Simulation summary

r2SCAN+rVV10 predicts that the band of the rock of CH3 bonded to Mo and Si (the 2nd highest in wavenumber of 3 such; 2 modes per cell) at the reacting site after the step SiMe3(NMe2) → SiMe3* + NMe2* on clean Mo(110) surface (A_cell = 1.1 nm²) (remark: not checked against measurements; the product may have lower forms) has an infrared intensity per cell for polarization perpendicular to the surface of 0.3 km/mol. rev-vdW-DF2 gives the band of the wag of SnH2 bonded to Ge (one mode per cell) at the reacting site after the step SnH4(g) → SnH3* + H* (at neighbouring atoms of two dimers in one row (bare Si and bare Ge)) on clean Si(001)-(2×1) surface (A_cell = 2.4 nm²) (remark: not checked against measurements; the product may have lower forms) an infrared intensity per cell for polarization perpendicular to the surface of 17 km/mol. PBEsol gives the band of the Si-O stretch of O bonded to Hf and Si (mixed with the Hf-O stretch of O bonded to Hf and Si; one mode per cell) at the reacting site before the step O-HfCl3* + HCOOH → O-HfCl2(O2CH)* + HCl (earlier: HfCl4 binds at O-H and loses Cl as HCl) on hydroxylated α-cristobalite SiO₂(101) (single silanols, 4.9 OH/nm²) (A_cell = 1.6 nm²) (remark: not checked against measurements; rough, from few k-points) an in-plane IR intensity per cell (x + y) of 240 km/mol. PBEsol predicts that the band of the rock of SiH2 bonded to N and O (one mode per cell) at the reacting site before the step O-SiH2(NEt2)* + H2O → O-SiH2(OH)* + HNEt2 (earlier: SiH2(NEt2)2 binds at O-H and loses NEt2 as HNEt2) on amorphous InGaZnO4 with 6.9 OH per nm² (1.2 nm² cell) (remark: not checked against measurements; one small patch, and a learned potential made the glass) has an infrared intensity per cell for polarization perpendicular to the surface of 14 km/mol. r2SCAN+rVV10 predicts that the band of the rock of CH3 bonded to O (2 modes per cell) at the reacting site after the step MeOH → OMe* + H* (MeOH dissociates at a bond to H) on p(2×2)-O on Ru(0001) at a quarter monolayer in hcp hollows (A_cell = 1.0 nm²) (remark: not checked against measurements; the product may have lower forms) has an infrared intensity per cell for polarization perpendicular to the surface of 0.1 km/mol. r2SCAN+rVV10 gives the band of the Ge-H stretch of GeH bonded to three Ge (one mode per cell) at the reacting site after the step S-H* + MoO2Cl2 → S-MoO2Cl* + HCl on Ge(100)-(2×1), with one SH and one H on each dimer, and every SH on the same side of the row (1.3 nm² cell) (remark: not checked against measurements; the product may have lower forms) an infrared intensity per cell for polarization perpendicular to the surface of 9.1 km/mol. r2SCAN+rVV10 predicts that the band of the antisymmetric C-H stretch of CH3 bonded to Si (6 modes per cell) at the reacting site before the step O-SiMe3* + TiCl4 → O-TiCl3* + SiMe3Cl (earlier: SiMe3(NMe2) binds at O-H and loses NMe2 as HNMe2) on hydroxylated α-Al2O3(0001), with 15.3 bridging OH per nm² (1.4 nm² cell) (remark: not checked against measurements) has an infrared intensity per cell for polarization perpendicular to the surface of 32 km/mol. PBEsol predicts that the band of the umbrella of CH3 bonded to N (mixed with the antisymmetric deformation of CH3 bonded to N; one mode per cell) at the reacting site after the step SiMe3(NMe2) → SiMe3* + NMe2* on bare (0001) surface of β-Si₃N₄ (A_cell = 1.5 nm²) (remark: not checked against measurements; the product may have lower forms; rough, from few k-points) has an in-plane IR intensity per cell (x + y) of 1.1 km/mol. PBEsol gives the band of the antisymmetric stretch of H bonded to Hf and Si (mixed with the symmetric stretch of H bonded to Hf and Si; the higher in wavenumber of 2 such; one mode per cell) at the reacting site after the step O-H* + SiH3(NSi2H6) → O-SiH3* + disilazane on (1̄11) facet of monoclinic HfO₂ hydroxylated to 2.3 terminal and 2.3 bridging OH sites per nm² (A_cell = 1.3 nm²) (remark: not checked against measurements; the product may have lower forms) an infrared intensity per cell for polarization perpendicular to the surface of 34 km/mol. PBEsol predicts that the band of the wag of NH2 bonded to Al and Hf (mixed with the twist of NH2 bonded to Al and Hf; one mode per cell) at the reacting site after the step N-H* + HfCl4 → N-HfCl3* + HCl on NH₂/H-terminated AlN(101̄0) (one NH₂ on each surface Al, one H on each surface N) (A_cell = 0.9 nm²) (remark: not checked against measurements; the product may have lower forms; rough, from few k-points) has an in-plane IR intensity per cell (x + y) of 130 km/mol. r2SCAN+rVV10 predicts that the band of the Mo-F stretch of F bonded to Mo and Rh (mixed with the skeletal bend at Rh bonded to F and 9 Rh; the lower in wavenumber of 2 such; one mode per cell) at the reacting site after the step MoF6 → MoF5* + F* on clean Rh(111) surface (A_cell = 1.0 nm²) (remark: not checked against measurements; the product may have lower forms) has an infrared intensity per cell for polarization perpendicular to the surface of 0.1 km/mol. rev-vdW-DF2 predicts that the band of the bend of GeH bonded to three Si (2 modes per cell) at the reacting site before the step O-H* + SiMe3(NMe2) → O-SiMe3* + HNMe2 on Si₀.₅Ge₀.₅(100) in which the dimer Si carries OH and the dimer Ge carries H, alternating sides along the row (A_cell = 1.2 nm²) (remark: not checked against measurements; one random arrangement of the alloy) has an infrared intensity per cell for polarization perpendicular to the surface of 1.1 km/mol.